Calculated properties

* Li2AuIn (F-43m): r2SCAN+SOC (remark: not checked against measurements) Sharvin conductance per unit area through the (001) plane 0.750 ×10¹⁵ S/m², Sharvin conductance per unit area through the (110) plane 0.737 ×10¹⁵ S/m², Sharvin conductance per unit area through the (111) plane 0.755 ×10¹⁵ S/m², direction-averaged specific Sharvin conductance 0.747 ×10¹⁵ S/m²
* NiAsSe (P213), r2SCAN structure: HSE06 hybrid DFT Sharvin conductance per unit area through the (001) plane 0.477 ×10¹⁵ S/m², Sharvin conductance per unit area through the (110) plane 0.432 ×10¹⁵ S/m², Sharvin conductance per unit area through the (111) plane 0.441 ×10¹⁵ S/m²
* Zr5Sn3C (P63/mcm), r2SCAN structure: r2SCAN meta-GGA Sharvin conductance per unit area through the (0001) plane 0.459 ×10¹⁵ S/m², Sharvin conductance per unit area through the (10-10) plane 0.257 ×10¹⁵ S/m², Sharvin conductance per unit area through the (11-20) plane 0.260 ×10¹⁵ S/m², Sharvin conductance per unit area through the (10-11) plane 0.408 ×10¹⁵ S/m²
* Mg5Ga2 (Ibam), r2SCAN structure, axes c < a < b: LAK Sharvin conductance per unit area through the (111) plane 0.500 ×10¹⁵ S/m²
* Y5Ge4 (Cmce), r2SCAN structure, axes b < c < a: r2SCAN meta-GGA Sharvin conductance per unit area through the (001) plane 0.260 ×10¹⁵ S/m², Sharvin conductance per unit area through the (100) plane 0.0594 ×10¹⁵ S/m², Sharvin conductance per unit area through the (010) plane 0.253 ×10¹⁵ S/m², Sharvin conductance per unit area through the (110) plane 0.226 ×10¹⁵ S/m², Sharvin conductance per unit area through the (101) plane 0.235 ×10¹⁵ S/m², Sharvin conductance per unit area through the (011) plane 0.266 ×10¹⁵ S/m²
* Mo5As4 (I4/m), r2SCAN structure: LAK Sharvin conductance per unit area through the (001) plane 0.594 ×10¹⁵ S/m², Sharvin conductance per unit area through the (100) plane 0.249 ×10¹⁵ S/m², Sharvin conductance per unit area through the (110) plane 0.245 ×10¹⁵ S/m², Sharvin conductance per unit area through the (101) plane 0.573 ×10¹⁵ S/m², Sharvin conductance per unit area through the (111) plane 0.552 ×10¹⁵ S/m²
* AuBe5 (F-43m), r2SCAN structure: r2SCAN meta-GGA Sharvin conductance per unit area through the (001) plane 0.573 ×10¹⁵ S/m², Sharvin conductance per unit area through the (110) plane 0.561 ×10¹⁵ S/m², Sharvin conductance per unit area through the (111) plane 0.558 ×10¹⁵ S/m²
* rocksalt LaSb, r2SCAN structure: HSE06 hybrid DFT (remark: without dispersion, so weakly bound layers or chains may lie too far apart; its Fermi surface is small, so slight doping could change this greatly) Sharvin conductance per unit area through the (001) plane 0.0360 ×10¹⁵ S/m², Sharvin conductance per unit area through the (110) plane 0.0375 ×10¹⁵ S/m², Sharvin conductance per unit area through the (111) plane 0.0381 ×10¹⁵ S/m²
* HfNi2Si2 (I4/mmm), r2SCAN structure: HSE06 hybrid DFT Sharvin conductance per unit area through the (001) plane 0.911 ×10¹⁵ S/m², Sharvin conductance per unit area through the (100) plane 0.687 ×10¹⁵ S/m², Sharvin conductance per unit area through the (110) plane 0.658 ×10¹⁵ S/m², Sharvin conductance per unit area through the (101) plane 0.730 ×10¹⁵ S/m², Sharvin conductance per unit area through the (111) plane 0.670 ×10¹⁵ S/m²
* Sr3In4Pb (Cmcm), r2SCAN structure, axes a < b < c: r2SCAN+SOC Sharvin conductance per unit area through the (001) plane 0.0607 ×10¹⁵ S/m², Sharvin conductance per unit area through the (100) plane 0.118 ×10¹⁵ S/m², Sharvin conductance per unit area through the (010) plane 0.0880 ×10¹⁵ S/m², Sharvin conductance per unit area through the (110) plane 0.115 ×10¹⁵ S/m², Sharvin conductance per unit area through the (101) plane 0.115 ×10¹⁵ S/m², Sharvin conductance per unit area through the (011) plane 0.0813 ×10¹⁵ S/m²
* Zr2Au (I4/mmm), r2SCAN structure: r2SCAN+SOC (remark: the lattice has imaginary phonons at 295 K in one or more functionals) Sharvin conductance per unit area through the (001) plane 0.351 ×10¹⁵ S/m², Sharvin conductance per unit area through the (100) plane 0.382 ×10¹⁵ S/m², Sharvin conductance per unit area through the (110) plane 0.370 ×10¹⁵ S/m², Sharvin conductance per unit area through the (101) plane 0.377 ×10¹⁵ S/m², Sharvin conductance per unit area through the (111) plane 0.370 ×10¹⁵ S/m²
* TaBe3 (R-3m), r2SCAN structure: HSE06 hybrid DFT Sharvin conductance per unit area through the (0001) plane 0.362 ×10¹⁵ S/m², Sharvin conductance per unit area through the (10-10) plane 0.421 ×10¹⁵ S/m², Sharvin conductance per unit area through the (11-20) plane 0.415 ×10¹⁵ S/m², Sharvin conductance per unit area through the (10-11) plane 0.419 ×10¹⁵ S/m²
* NaTl-type LiZn: HSE06 hybrid DFT (remark: not checked against measurements) Sharvin conductance per unit area through the (001) plane 0.898 ×10¹⁵ S/m², Sharvin conductance per unit area through the (110) plane 0.873 ×10¹⁵ S/m², Sharvin conductance per unit area through the (111) plane 0.902 ×10¹⁵ S/m², direction-averaged specific Sharvin conductance 0.891 ×10¹⁵ S/m²
* TiSnSb (Fddd), r2SCAN structure, axes a < b < c: r2SCAN meta-GGA Sharvin conductance per unit area through the (111) plane 0.369 ×10¹⁵ S/m²
* LaIr4B4 (P42/n), r2SCAN structure: DFT (PBEsol) Sharvin conductance per unit area through the (001) plane 0.373 ×10¹⁵ S/m², Sharvin conductance per unit area through the (100) plane 0.175 ×10¹⁵ S/m², Sharvin conductance per unit area through the (110) plane 0.181 ×10¹⁵ S/m², Sharvin conductance per unit area through the (101) plane 0.347 ×10¹⁵ S/m², Sharvin conductance per unit area through the (111) plane 0.326 ×10¹⁵ S/m²
* CaZn5 (P6/mmm): HSE06 hybrid DFT (remark: not checked against measurements) Sharvin conductance per unit area through the (0001) plane 0.564 ×10¹⁵ S/m², Sharvin conductance per unit area through the (10-10) plane 0.566 ×10¹⁵ S/m², Sharvin conductance per unit area through the (11-20) plane 0.595 ×10¹⁵ S/m², Sharvin conductance per unit area through the (10-11) plane 0.656 ×10¹⁵ S/m², direction-averaged specific Sharvin conductance 0.627 ×10¹⁵ S/m²
* TaRhSi (Pnma), r2SCAN structure, axes b < a < c: DFT (PBEsol) Sharvin conductance per unit area through the (111) plane 0.162 ×10¹⁵ S/m²
* W3Ni2N (P4132), r2SCAN structure: DFT (PBEsol) Sharvin conductance per unit area through the (001) plane 0.216 ×10¹⁵ S/m², Sharvin conductance per unit area through the (110) plane 0.203 ×10¹⁵ S/m², Sharvin conductance per unit area through the (111) plane 0.207 ×10¹⁵ S/m²
* L10 CuAu, r2SCAN structure: r2SCAN meta-GGA (remark: the lattice has imaginary phonons at 295 K in one or more functionals) Sharvin conductance per unit area through the (001) plane 0.875 ×10¹⁵ S/m², Sharvin conductance per unit area through the (100) plane 0.997 ×10¹⁵ S/m², Sharvin conductance per unit area through the (110) plane 0.943 ×10¹⁵ S/m², Sharvin conductance per unit area through the (101) plane 0.916 ×10¹⁵ S/m², Sharvin conductance per unit area through the (111) plane 0.963 ×10¹⁵ S/m²
* LuCu2 (Imma), r2SCAN structure, axes a < b < c: LAK Sharvin conductance per unit area through the (001) plane 0.557 ×10¹⁵ S/m², Sharvin conductance per unit area through the (100) plane 0.801 ×10¹⁵ S/m², Sharvin conductance per unit area through the (010) plane 0.562 ×10¹⁵ S/m², Sharvin conductance per unit area through the (110) plane 0.792 ×10¹⁵ S/m², Sharvin conductance per unit area through the (101) plane 0.745 ×10¹⁵ S/m², Sharvin conductance per unit area through the (011) plane 0.563 ×10¹⁵ S/m²
* CaCu5 (P6/mmm): DFT (PBEsol) (remark: not checked against measurements) Sharvin conductance per unit area through the (0001) plane 0.928 ×10¹⁵ S/m², Sharvin conductance per unit area through the (10-10) plane 0.678 ×10¹⁵ S/m², Sharvin conductance per unit area through the (11-20) plane 0.703 ×10¹⁵ S/m², Sharvin conductance per unit area through the (10-11) plane 0.893 ×10¹⁵ S/m², direction-averaged specific Sharvin conductance 0.805 ×10¹⁵ S/m²
* 4H-Ag (P63/mmc): TASK (remark: not checked against measurements) Sharvin conductance per unit area through the (0001) plane 0.856 ×10¹⁵ S/m², Sharvin conductance per unit area through the (10-10) plane 0.865 ×10¹⁵ S/m², Sharvin conductance per unit area through the (11-20) plane 0.916 ×10¹⁵ S/m², Sharvin conductance per unit area through the (10-11) plane 0.867 ×10¹⁵ S/m², direction-averaged specific Sharvin conductance 0.878 ×10¹⁵ S/m²
* Al5Mo (R-3c): DFT (PBEsol) (remark: not checked against measurements) Sharvin conductance per unit area through the (0001) plane 0.378 ×10¹⁵ S/m², Sharvin conductance per unit area through the (10-10) plane 0.344 ×10¹⁵ S/m², Sharvin conductance per unit area through the (11-20) plane 0.340 ×10¹⁵ S/m², Sharvin conductance per unit area through the (10-11) plane 0.346 ×10¹⁵ S/m², direction-averaged specific Sharvin conductance 0.350 ×10¹⁵ S/m²
* Pd5TlAs (P4/mmm), r2SCAN structure: LAK Sharvin conductance per unit area through the (001) plane 0.258 ×10¹⁵ S/m², Sharvin conductance per unit area through the (100) plane 0.207 ×10¹⁵ S/m², Sharvin conductance per unit area through the (110) plane 0.222 ×10¹⁵ S/m², Sharvin conductance per unit area through the (101) plane 0.222 ×10¹⁵ S/m², Sharvin conductance per unit area through the (111) plane 0.224 ×10¹⁵ S/m²
* CaPtSn (Pnma), r2SCAN structure, axes b < a < c: r2SCAN meta-GGA Sharvin conductance per unit area through the (111) plane 0.392 ×10¹⁵ S/m²
* half-Heusler MgPdSb, r2SCAN structure: r2SCAN+SOC Sharvin conductance per unit area through the (001) plane 0.620 ×10¹⁵ S/m², Sharvin conductance per unit area through the (110) plane 0.619 ×10¹⁵ S/m², Sharvin conductance per unit area through the (111) plane 0.656 ×10¹⁵ S/m²
* Ni2Ge (Pnma), r2SCAN structure, axes b < a < c: HSE06 hybrid DFT Sharvin conductance per unit area through the (111) plane 0.616 ×10¹⁵ S/m²
* LuAlB4 (Pbam), r2SCAN structure, axes c < a < b: HSE06 hybrid DFT Sharvin conductance per unit area through the (111) plane 0.397 ×10¹⁵ S/m²
* YRh3B2 (P6/mmm), r2SCAN structure: r2SCAN meta-GGA Sharvin conductance per unit area through the (0001) plane 0.976 ×10¹⁵ S/m², Sharvin conductance per unit area through the (10-10) plane 0.336 ×10¹⁵ S/m², Sharvin conductance per unit area through the (11-20) plane 0.339 ×10¹⁵ S/m², Sharvin conductance per unit area through the (10-11) plane 0.835 ×10¹⁵ S/m²
* B2 CaCd (Pm-3m), r2SCAN structure: LAK Sharvin conductance per unit area through the (001) plane 0.614 ×10¹⁵ S/m², Sharvin conductance per unit area through the (110) plane 0.731 ×10¹⁵ S/m², Sharvin conductance per unit area through the (111) plane 0.787 ×10¹⁵ S/m²
* LuCuAs2 (P4/nmm), r2SCAN structure: r2SCAN meta-GGA Sharvin conductance per unit area through the (001) plane 0.0849 ×10¹⁵ S/m², Sharvin conductance per unit area through the (100) plane 0.510 ×10¹⁵ S/m², Sharvin conductance per unit area through the (110) plane 0.438 ×10¹⁵ S/m², Sharvin conductance per unit area through the (101) plane 0.476 ×10¹⁵ S/m², Sharvin conductance per unit area through the (111) plane 0.423 ×10¹⁵ S/m²
* YZn3 (Pnma), r2SCAN structure, axes b < a < c: DFT (PBEsol) Sharvin conductance per unit area through the (111) plane 0.463 ×10¹⁵ S/m²